We ran SevenNet-0 (machine-learned potential) on ordered Hf<sub>0.5</sub>Ti<sub>0.5</sub>MoSi<sub>4</sub> in #3 and found that its enthalpy of formation is -0.54 eV/atom.